Compound	Space group	System	Method	Remark	Result
Si$_5$C$_2$Ge$_3$	#119	+2% (001) biaxial strain	GFN1-xTB (tight binding)	-	DOS within ~0.2 eV of E$_F$ 0.051 states/eV per atom; strain energy 7.394 meV/atom; mean in-plane stress σ$_∥$ (positive = tensile) 3.460 GPa
SiC	P63/mmc	-	r2SCAN	-	DOS within ~0.2 eV of E$_F$ 0.108 states/eV per atom
alpha′-Ag3In	Pm-3m	at 5 GPa	LDA	doubtful	DOS within ~0.2 eV of E$_F$ 0.283 states/eV per atom
NiPtFe$_6$	#123	+2% (001) biaxial strain	WC	-	DOS within ~0.2 eV of E$_F$ 1.020 states/eV per atom; spin polarization P close to the Fermi level -58.71 %; highest spin moment of any atom 2.709 Bohr magnetons